We ran PET-OMat-S (machine-learned potential) on Ta₃TiCu₆Ga₂ intermetallic (Cm) and found that its transverse speed of sound in a polycrystal is 2.269 km/s and its elastic Debye temperature is 309.9 K.
We ran r²SCAN on a (001) film of AuCuIn (about 14 Å thick (on the ordered crystal's own axes), with Sn for the outermost In) (remark: doubtful) and found that its density of states within about 0.2 eV of the Fermi level is 0.381 states/eV per atom.
We ran r²SCAN on the (0001) surface of calcium gold germanide Ca₄Au₂Ge (R-3m) (film 16.5 angstroms in thickness) and found that its computed band gap is 0.00 eV.
When Mo₂RuCu intermetallic (P4mm) is calculated with MACE-MPA-0 (machine-learned potential), the formation energy is 0.21 eV/atom.
We ran optB88-vdW on a neutral vacant Ni site (Va_Ni) (12-fold site) in MgNi₃ intermetallic (P-4m2) (24-atom supercell, Mg-rich conditions) (remark: doubtful: it includes the strain energy of another functional's geometry) and found that its formation energy is 0.83 eV.
We ran TPSS on the potassium lanthanum tin oxide KLaSn₂O₆ (I-42m) (remark: doubtful: it includes the strain energy of another functional's geometry) and found that its formation energy is -2.16 eV/atom.
We ran LDA on the (101) surface of Ca₄PdAg intermetallic (P4/mcc) (film 9.5 angstroms in thickness) (remark: doubtful: it includes the strain energy of another functional's geometry) and found that its surface energy is 0.64 J/m2.
We ran r2SCAN+D3(BJ) on famatinite Cu₃SbS₄ and found that its density of states within about 0.4 eV of the Fermi level is 0.216 states/eV per atom.
When a Nb-for-Hf substitution (Nb_Hf) (6-fold site) in hafnium silicide Hf₃Si₂ (P4/mbm) (Nb doping level: 4.17%) is calculated with r²SCAN, the density of states within about 0.4 eV of the Fermi level is 0.604 states/eV per atom.
We ran r²SCAN on the (001) surface of Ca4IrCu (C2/c) (8.0 Å film) and found that its work function is 2.67 eV.
We ran r²SCAN on a Lu-for-La substitution (Lu_La) in LaGa₂Al₂ intermetallic (I4/mmm) (1 of 9 replaced) and found that its lattice constant a is 4.262 Å, its lattice constant c is 11.05 Å, its mean distance from the doped site to its 16 nearest neighbours is 3.353 Å and its change in volume per atom is -1.030 %.
We ran MACE-MPA-0 (machine-learned potential) on the lanthanum bismuth oxide LaBiO₃ (Pnma) and found that its bulk modulus is 85 GPa.